[TASK on r2SCAN geometries] β-Ga2O3 (C2/m) with Ge on 8.33% of the Ga sites (3.2×10²¹ cm⁻³), periodic array of neutral dopants, site beside 4 O, at the undoped r2SCAN lattice, site symmetry m, no spin-orbit coupling (remark: not checked against measurements; another form is close in energy, and other methods may prefer it; the Fermi level is uncertain): Fermi level position with respect to the conduction band edge (E_F − E_c) = 1.737 eV
[HSE06 on r2SCAN geometries] InGaZnO₄ (R3m) containing 1.4×10²¹ cm⁻³ of Ti_Zn defects (11.1% of Zn sites), crystal with Ga and Zn in separate layers, periodic array of neutral dopants, at the undoped r2SCAN lattice, no spin-orbit coupling (remark: not checked against measurements): penetration of the Fermi level into the rigid conduction band of the undoped host filled with as many electrons = 1.329 eV, D(E_F) for rigid bands of the pure host at matched electron density = 2e+21 per eV per cm³
[LAK on r2SCAN geometries] 4H-SiC:Sb (P63mc, [Sb] = 3.0×10²¹ cm⁻³, 6.25% of Si sites), periodic array of neutral dopants, site beside 4 C (quasi-cubic), at the undoped r2SCAN lattice, site symmetry 3m, no spin-orbit coupling (remark: not checked against measurements; another form is close in energy, and other methods may prefer it): penetration of the Fermi level into the conduction band of the impurity-free host with as many electrons in a uniform positive background = 0.541 eV
[HSE06 on r2SCAN geometries] In₂O₃ (Ia-3) doped on In sites at an atomic ratio Nb/(Nb + In) = 6.25% (1.9×10²¹ cm⁻³), periodic array of neutral dopants, site beside 6 O, at the undoped r2SCAN lattice, site symmetry 2, no spin-orbit coupling (remark: not checked against measurements; another form is close in energy, and other methods may prefer it): penetration of the Fermi level into the rigid conduction band of the undoped host filled with as many electrons = 1.708 eV, D(E_F) for rigid bands of the pure host at matched electron density = 2.3e+21 per eV per cm³
[LAK on r2SCAN geometries] β-Ga2O3 (C2/m) with H on 1.67% of the O sites (9.5×10²⁰ cm⁻³), periodic array of neutral dopants, site beside 3 Ga (1 of them tetrahedral), at the undoped r2SCAN lattice, site symmetry m, no spin-orbit coupling (remark: not checked against measurements; another form is close in energy, and other methods may prefer it): penetration of the Fermi level into the rigid conduction band of the undoped host filled with as many electrons = 1.024 eV, D(E_F) for rigid bands of the pure host at matched electron density = 1.7e+21 per eV per cm³
[HSE06 on r2SCAN geometries] SiC (polytype 3C, space group F-43m, dopant Te, C-site dopant occupancy 3.12%, concentration 1.5×10²¹ cm⁻³), periodic array of neutral dopants, at the undoped r2SCAN lattice, no spin-orbit coupling (remark: not checked against measurements): penetration of the Fermi level into the conduction band of the impurity-free host with as many electrons in a uniform positive background = 1.010 eV
[r²SCAN] Sb-substituted SiGe (F-43m, 3.12% Sb occupancy on the Si site, 7.3×10²⁰ cm⁻³), ordered alloy, periodic array of neutral dopants, at the undoped r2SCAN lattice, no spin-orbit coupling (remark: not checked against measurements): Fermi level position with respect to the conduction band edge (E_F − E_c) = 0.227 eV
[TASK on r2SCAN geometries] P6_3mc ZnO with a substitutional Hf_Zn concentration of 5.9×10²⁰ cm⁻³ (1.39% of Zn sites), periodic array of neutral dopants, at the undoped r2SCAN lattice, no spin-orbit coupling (remark: not checked against measurements): penetration of the Fermi level into the conduction band of the impurity-free host with as many electrons in a uniform positive background = 1.149 eV
[TASK on r2SCAN geometries] Sn-doped β-Ga₂O₃ (C2/m, 1.67% of Ga sites substituted, 6.3×10²⁰ cm⁻³), periodic array of neutral dopants, site beside 6 O, at the undoped r2SCAN lattice, site symmetry m, no spin-orbit coupling (remark: not checked against measurements): Fermi level position with respect to the conduction band edge (E_F − E_c) = 0.759 eV
[r²SCAN] hexagonal SiC (4H, P6₃mc) containing 3.8×10²⁰ As atoms/cm³ in place of 0.781% of the Si atoms, periodic array of neutral dopants, site beside 4 C (quasi-cubic), at the undoped r2SCAN lattice, site symmetry 3m, no spin-orbit coupling (remark: not checked against measurements; another form is close in energy, and other methods may prefer it; the Fermi level is uncertain): Fermi level position with respect to the conduction band edge (E_F − E_c) = 0.200 eV
[TASK on r2SCAN geometries] InGaZnO₄ (R3m) containing 3.1×10²¹ cm⁻³ of Ge_Zn defects (25% of Zn sites), crystal with Ga and Zn in separate layers, periodic array of neutral dopants, at the undoped r2SCAN lattice, no spin-orbit coupling (remark: not checked against measurements): penetration of the Fermi level into the rigid conduction band of the undoped host filled with as many electrons = 2.621 eV, D(E_F) for rigid bands of the pure host at matched electron density = 5.4e+21 per eV per cm³
[LAK on r2SCAN geometries] Si3Ge (P-4m2) with P on 2.08% of the Si sites (7.5×10²⁰ cm⁻³), ordered alloy, periodic array of neutral dopants, site beside 4 Si, at the undoped r2SCAN lattice, site symmetry -42m, no spin-orbit coupling (remark: not checked against measurements; another form is close in energy, and other methods may prefer it; the sampled k-points may miss some valleys): penetration of the Fermi level into the conduction band of the impurity-free host with as many electrons in a uniform positive background = 0.359 eV
[HSE06 on r2SCAN geometries] SnO2 (P42/mnm) with H on 3.12% of the O sites (1.7×10²¹ cm⁻³), periodic array of neutral dopants, at the undoped r2SCAN lattice, no spin-orbit coupling (remark: not checked against measurements): penetration of the Fermi level into the conduction band of the impurity-free host with as many electrons in a uniform positive background = 1.672 eV
[HSE06 on r2SCAN geometries] GaAs (F-43m) with 6.25% of the Ga atoms replaced by Sn (1.4×10²¹ cm⁻³), periodic array of neutral dopants, at the undoped r2SCAN lattice, no spin-orbit coupling (remark: not checked against measurements; the sampled k-points may miss some valleys): penetration of the Fermi level into the conduction band of the impurity-free host with as many electrons in a uniform positive background = 0.833 eV
[r²SCAN] ZnO (hexagonal, P63mc) with 2.78% In occupancy on the Zn site (1.2×10²¹ cm⁻³), periodic array of neutral dopants, at the undoped r2SCAN lattice, no spin-orbit coupling (remark: not checked against measurements): penetration of the Fermi level into the rigid conduction band of the undoped host filled with as many electrons = 1.216 eV, D(E_F) for rigid bands of the pure host at matched electron density = 2e+21 per eV per cm³
[LAK on r2SCAN geometries] P-4m2 Si₃Ge doped with 1.5×10²¹ cm⁻³ As (12.5% of the Ge sites), ordered alloy, periodic array of neutral dopants, at the undoped r2SCAN lattice, no spin-orbit coupling (remark: not checked against measurements): penetration of the Fermi level into the rigid conduction band of the undoped host filled with as many electrons = 0.499 eV, D(E_F) for rigid bands of the pure host at matched electron density = 7.3e+21 per eV per cm³
[LAK on r2SCAN geometries] Sb-substituted SiGe (F-43m, 3.12% Sb occupancy on the Ge site, 7.3×10²⁰ cm⁻³), ordered alloy, periodic array of neutral dopants, at the undoped r2SCAN lattice, no spin-orbit coupling (remark: not checked against measurements): penetration of the Fermi level into the conduction band of the impurity-free host with as many electrons in a uniform positive background = 0.226 eV
[LAK on r2SCAN geometries] β-Ga₂O₃ (C2/m) with 5.56% F occupancy of the O sublattice (N_F = 3.2×10²¹ cm⁻³), periodic array of neutral dopants, site beside 3 Ga (1 of them tetrahedral), at the undoped r2SCAN lattice, site symmetry m, no spin-orbit coupling (remark: not checked against measurements; another form is close in energy, and other methods may prefer it): penetration of the Fermi level into the rigid conduction band of the undoped host filled with as many electrons = 1.880 eV, D(E_F) for rigid bands of the pure host at matched electron density = 3.6e+21 per eV per cm³
[TASK on r2SCAN geometries] ZnO (hexagonal, P63mc) with 6.25% Ga occupancy on the Zn site (2.6×10²¹ cm⁻³), periodic array of neutral dopants, at the undoped r2SCAN lattice, no spin-orbit coupling (remark: not checked against measurements): penetration of the Fermi level into the rigid conduction band of the undoped host filled with as many electrons = 1.711 eV, D(E_F) for rigid bands of the pure host at matched electron density = 3.2e+21 per eV per cm³
[TASK on r2SCAN geometries] 3C-SiC (F-43m) with P on 1.56% of the Si sites (7.6×10²⁰ cm⁻³), periodic array of neutral dopants, at the undoped r2SCAN lattice, no spin-orbit coupling (remark: not checked against measurements): penetration of the Fermi level into the rigid conduction band of the undoped host filled with as many electrons = 0.450 eV, D(E_F) for rigid bands of the pure host at matched electron density = 2.7e+21 per eV per cm³
[LAK on r2SCAN geometries] bulk Si (Fd-3m) containing Te_Si defects at a site fraction of 1.56% (7.7×10²⁰ cm⁻³), periodic array of neutral dopants, at the undoped r2SCAN lattice, no spin-orbit coupling (remark: not checked against measurements): penetration of the Fermi level into the rigid conduction band of the undoped host filled with as many electrons = 0.341 eV, D(E_F) for rigid bands of the pure host at matched electron density = 8.1e+21 per eV per cm³
[LAK on r2SCAN geometries] 3C-SiC (F-43m) with P on 3.12% of the Si sites (1.5×10²¹ cm⁻³), periodic array of neutral dopants, at the undoped r2SCAN lattice, no spin-orbit coupling (remark: not checked against measurements): Fermi level position with respect to the conduction band edge (E_F − E_c) = 0.611 eV
[r²SCAN] 3C-SiC (F-43m) with Sb on 3.12% of the Si sites (1.5×10²¹ cm⁻³), periodic array of neutral dopants, at the undoped r2SCAN lattice, no spin-orbit coupling (remark: not checked against measurements): penetration of the Fermi level into the rigid conduction band of the undoped host filled with as many electrons = 0.643 eV, D(E_F) for rigid bands of the pure host at matched electron density = 4e+21 per eV per cm³
[HSE06 on r2SCAN geometries] Si₃Ge (P-4m2) with a substitutional Sb concentration of 7.5×10²⁰/cm³ (6.25% of Ge lattice sites), ordered alloy, periodic array of neutral dopants, at the undoped r2SCAN lattice, no spin-orbit coupling (remark: not checked against measurements; the sampled k-points may miss some valleys): penetration of the Fermi level into the conduction band of the impurity-free host with as many electrons in a uniform positive background = 0.409 eV
[LAK on r2SCAN geometries] ZnO (hexagonal, P63mc) with 6.25% B occupancy on the Zn site (2.6×10²¹ cm⁻³), periodic array of neutral dopants, at the undoped r2SCAN lattice, no spin-orbit coupling (remark: not checked against measurements; the Fermi level is uncertain): Fermi level position with respect to the conduction band edge (E_F − E_c) = 1.540 eV
[LAK on r2SCAN geometries] InGaZnO₄ (R3m) containing 3.1×10²¹ cm⁻³ of Si_In defects (25% of In sites), crystal with Ga and Zn in separate layers, periodic array of neutral dopants, at the undoped r2SCAN lattice, no spin-orbit coupling (remark: not checked against measurements): penetration of the Fermi level into the conduction band of the impurity-free host with as many electrons in a uniform positive background = 1.961 eV
[LAK on r2SCAN geometries] bulk Ge (Fd-3m) containing Sb_Ge defects at a site fraction of 0.463% (2.0×10²⁰ cm⁻³), periodic array of neutral dopants, at the undoped r2SCAN lattice, no spin-orbit coupling, conduction band edge taken at L (remark: not checked against measurements): penetration of the Fermi level into the rigid conduction band of the undoped host filled with as many electrons = 0.194 eV, D(E_F) for rigid bands of the pure host at matched electron density = 1.6e+21 per eV per cm³
[HSE06 on r2SCAN geometries] InGaZnO₄ (R3m) containing 1.4×10²¹ cm⁻³ of Ge_Zn defects (11.1% of Zn sites), crystal with Ga and Zn in separate layers, periodic array of neutral dopants, at the undoped r2SCAN lattice, no spin-orbit coupling (remark: not checked against measurements): Fermi level position with respect to the conduction band edge (E_F − E_c) = 1.978 eV
[TASK on r2SCAN geometries] GaAs (F-43m) with Sn on 3.12% of the Ga sites (6.9×10²⁰ cm⁻³), periodic array of neutral dopants, at the undoped r2SCAN lattice, no spin-orbit coupling (remark: not checked against measurements; the sampled k-points may miss some valleys): Fermi level position with respect to the conduction band edge (E_F − E_c) = 0.604 eV
[r²SCAN] Si3Ge (P-4m2) with Sb on 2.08% of the Ge sites (2.5×10²⁰ cm⁻³), ordered alloy, periodic array of neutral dopants, at the undoped r2SCAN lattice, no spin-orbit coupling (remark: not checked against measurements; the sampled k-points may miss some valleys): Fermi level position with respect to the conduction band edge (E_F − E_c) = 0.257 eV
[r²SCAN] P6_3mc ZnO with a substitutional Zr_Zn concentration of 8.8×10²⁰ cm⁻³ (2.08% of Zn sites), periodic array of neutral dopants, at the undoped r2SCAN lattice, no spin-orbit coupling (remark: not checked against measurements): Fermi level position with respect to the conduction band edge (E_F − E_c) = 1.441 eV
[TASK on r2SCAN geometries] Si (Fd-3m) with As on 3.12% of the Si sites (1.5×10²¹ cm⁻³), periodic array of neutral dopants, at the undoped r2SCAN lattice, no spin-orbit coupling (remark: not checked against measurements): Fermi level position with respect to the conduction band edge (E_F − E_c) = 0.369 eV